Simulation summary

K7TaAs4 in Pmn21 by r2SCAN+rVV10 => lowest Γ-point optical vibrational wavenumber 44 cm⁻¹, highest phonon frequency 253 cm⁻¹